Computed values

Formula; System; Method; Remark; Result
F on O's site in amorphous In-Ga-Zn oxide (In:Ga:Zn = 2:3:1); at an O site originally bonded to Ga at 1.91 Å, Zn at 1.95 Å, Zn at 1.98 Å, In at 2.20 Å, Fermi level at the conduction band minimum, against ½F2 and ½O2; HSE06 (relaxed in HSE06); "a learned potential made the glass; not checked against measurements; one site in one model; a lower form of another sort isn't counted"; formation energy of the defect in the +1 charge state -0.35 eV
CH2CH2I adsorbed on (CH3)3CN-precovered Mo(110) with 2.9 (CH3)3CN per nm²; surface cell area 1.75 nm²; r2SCAN+rVV10//rev-vdW-DF2; "the same calculation in rev-vdW-DF2 missed its lab check on clean surfaces; an adsorbed state may be short-lived"; formation energy w.r.t. CH4(g) + HI(g) + H2(g) 0.86 eV
CCCC(CF3)O adsorbed on Al/Cu-terminated θ-CuAl2(101); -; r2SCAN+rVV10//rev-vdW-DF2; "the same calculation in rev-vdW-DF2 missed its lab check; the surface itself rearranges"; ΔE_form (ref. CH4(g), H2O(g), HF(g), H2(g)) 9.44 eV
Rh(cyclo[CCHCHCHCH])(CO)2 adsorbed on Rh(100); -; RPBE//rev-vdW-DF2; "the same calculation in rev-vdW-DF2 missed its lab check; an adsorbate's ring lies on the surface, and has nearly left its metal"; formation energy ΔEf with respect to solid rhodium and gaseous CH4, H2O and H2 8.66 eV
SiH3 adsorbed on Ru/Si-terminated CsCl-type RuSi(110) precovered with 3.1 PF3 per nm²; surface cell area 0.97 nm²; r2SCAN+rVV10//rev-vdW-DF2; the same calculation in rev-vdW-DF2 missed its lab check on clean surfaces; "formation energy referenced to gas-phase SiH4 and H2 -1.29 eV; shift in adsorption energy vs. the clean surface (positive if weaker) 0.16 eV"
AlH(Me-amd) adsorbed on Al/Cu-terminated η2-CuAl(001) (axes b < c < a); Me-amd: N,N'-dimethylacetamidinate; rev-vdW-DF2; this method missed its lab check; formation energy ΔEf with respect to solid aluminum and gaseous CH4, NH3 and H2 1.75 eV
interstitially incorporated O close to where the SiO2 film meets the 4H-SiC(1-100) substrate; 0.1 Å into amorphous SiO2 from interface 2, bonded to 3 Si at charge +2 and to 2 Si at charge -2, EF at the VBM of 4H-SiC, relative to O2 molecules; DFT (r2SCAN); "one site in one model; not checked against measurements"; formation energy, charge state 0 -1.35 eV
adsorbed SiH2Cl on Si-terminated TaSi2(10-12) carrying 9.2 pre-adsorbed Cl per nm²; surface cell area 1.53 nm²; RPBE//rev-vdW-DF2; "the same calculation in rev-vdW-DF2 missed its lab check on clean surfaces; the surface itself rearranges; the layer rearranges into a higher form than its reference, and a lower one may exist; the layer has a lower arrangement that the search missed; may include a further rebuilding of the surface; the layer is metastable"; "formation energy w.r.t. SiH4(g) + HCl(g) + H2(g) 0.77 eV; shift in adsorption energy vs. the clean surface (positive if weaker) 1.77 eV"
O-site F dopant in amorphous InGaZnO (In/Ga/Zn = 1/1/2); average over sites, Fermi energy at the conduction band bottom, with respect to ½F2 and ½O2; HISS; "a learned potential made the glass; not checked against measurements"; formation energy of the defect in the +1 charge state -0.33 eV
cyclo[CH2CH2CH2CH2CH2CH]* on Al/Ru-terminated RuAl(110); -; RPBE//rev-vdW-DF2; the same calculation in rev-vdW-DF2 missed its lab check; formation energy referenced to gas-phase CH4 and H2 6.00 eV
substitutional hydrogen on an oxygen site, H_O, in amorphous indium tin zinc oxide (In:Sn:Zn = 4:1:1); average over sites, Fermi energy at the conduction band bottom, with respect to ½O2 and ½H2; DFT (r2SCAN); "a learned potential made the glass; not checked against measurements; some of its traps are shallow in r2SCAN, and may ionise in a larger cell; at some sites another trap is over 1 eV lower"; formation energy of the defect in the -1 charge state 5.08 eV
Al(CH₃CH(CH₂)CH₃)3Cl surface species on the Al-terminated (100) facet of NiAl; -; rev-vdW-DF2; this method missed its lab check; formation energy ΔEf with respect to solid aluminum and gaseous CH4, HCl and H2 4.31 eV
SiH3SiH2SiH2 on Si/Ti-terminated Ti5Si3(0001); -; r2SCAN+rVV10//rev-vdW-DF2; "the same calculation in rev-vdW-DF2 missed its lab check; run without spin, with rev-vdW-DF2's change with spin added; the program warned about an electronic state; an adsorbate has partly split; some starts fell apart, so it may be short-lived"; formation energy referenced to gas-phase SiH4 and H2 -3.19 eV
AlI4 at Al-terminated ZrAl3(110) (D0₂₃ phase); -; rev-vdW-DF2; "this method missed its lab check; some starts fell apart, so it may be short-lived"; formation energy relative to Al(s), HI(g) and H2(g) -5.91 eV
a Si vacancy near the interface of SiO2 on relaxed Si0.25Ge0.75(001); 0.2 Å into the amorphous SiO2 from interface 1, at a site bonded to 2 O + 2 Si, Fermi level at the VBM of Si0.25Ge0.75, against Si; DFT (r2SCAN); "one site in one model; the defect moves or rebonds away from this site; includes a wider rearrangement of the stack; not checked against measurements"; formation energy, charge state -1 2.47 eV
Si on Hf's site near the interface of HfO2 on Si(001); 2.4 Å into the amorphous HfO2 from interface 2, the lower (001) face of Si against HfO2, at a site bonded to 7 O, Fermi level at the VBM of Si, against Si and hcp Hf; HISS; "one site in one model; a hybrid's energy for a metal is a doubtful reference; not checked against measurements"; formation energy, charge state 0 3.29 eV
interstitial O in amorphous In-Ga-Zn oxide (In:Ga:Zn = 2:1:2); at a site where it rests at charge 0 as a peroxide ion, with O bonded to Zn at 1.99 Å, Zn at 2.05 Å, and O bonded to Ga at 2.10 Å, In at 2.24 Å, Zn at 2.25 Å, Fermi level at the conduction band minimum, against ½O2; DD-PBE0; "a learned potential made the glass; not checked against measurements, and a related check on crystals missed; one site in one model"; formation energy of the defect in the -2 charge state -1.58 eV
Ga on Si's site near the interface of SiO2 on the polar faces of Al0.25Ga0.75N; 5.8 Å into the amorphous SiO2 from interface 2, the N face, (000-1), of Al0.25Ga0.75N against SiO2, at a site bonded to 4 O, Fermi level at the VBM of Al0.25Ga0.75N, against α-Ga and Si; HISS; "one site in one model; includes a wider rearrangement of the stack; a hybrid's energy for a metal is a doubtful reference; not checked against measurements"; formation energy, charge state +1 4.54 eV
O_i near the Al2O3/GaN(0001) interface; 0.2 Å into the amorphous Al2O3 from interface 2, the N face, (000-1), of GaN against Al2O3, bonded to 3 Al at charge 0, bonded to 4 Al at charge -2, Fermi level at the VBM of GaN, against O2 molecules; DFT (r2SCAN); "one site in one model; the defect moves or rebonds away from this site; not checked against measurements"; formation energy, charge state 0 -0.17 eV
HCO adsorbate on Ru(10-15) with a preadsorbed chd density of 1.2 nm⁻²; 1.69 nm² cell, chd: 1,3-cyclohexadiene; rev-vdW-DF2; this method missed its lab check on clean surfaces; formation energy w.r.t. CH4(g) + H2O(g) + H2(g) 0.88 eV
H_i near the SiO2/GaN(1-100) interface; 0.1 Å into the amorphous SiO2 from interface 1, bonded to 1 N at charge +1, bonded to 1 N at charge -1, Fermi level at the VBM of GaN, against H2 molecules; hybrid DFT (HSE06); "one site in one model; the H stays a proton, with its electrons on the stack's own atoms; not checked against measurements"; "formation energy, charge state 0 0.96 eV; formation energy, charge state -1 3.91 eV"
N on O's site near the interface of amorphous HfO2 on amorphous SiO2; 0.7 Å into the amorphous HfO2 from interface 1, at a site bonded to 1 Hf + 1 Si, Fermi level at the VBM of amorphous HfO2, against N2 molecules and O2 molecules; hybrid DFT (HSE06); "one site in one model; not converged with the cell's size; not checked against measurements"; "formation energy, charge state +3 3.23 eV; formation energy, charge state +2 2.81 eV"
interstitial H near the interface of Al2O3 on cation-terminated In0.5Ga0.5As(001); 0.6 Å into the amorphous Al2O3 from interface 1, the upper cation-terminated (001) face of In0.5Ga0.5As against Al2O3, bonded to 1 O at charge +1, bonded to 1 O at charge -1, Fermi level at the VBM of In0.5Ga0.5As, against H2 molecules; hybrid DFT (HSE06); "one site in one model; includes a wider rearrangement of the stack; the H stays a proton, with its electrons on the stack's own atoms; not checked against measurements"; formation energy, charge state -1 1.71 eV
F interstitial in an amorphous Ga-Zn mixed oxide (Ga:Zn = 2:1 by moles of metal); at a site where it rests at charge -1 as a fluoride ion, with F bonded to Zn at 2.05 Å, Zn at 2.09 Å, Zn at 2.29 Å, Zn at 2.33 Å, Fermi level at the conduction band minimum, against ½F2; hybrid DFT (HSE06); "a learned potential made the glass; not checked against measurements; one site in one model; includes a lasting rearrangement of the glass"; formation energy of the defect in the -1 charge state -3.76 eV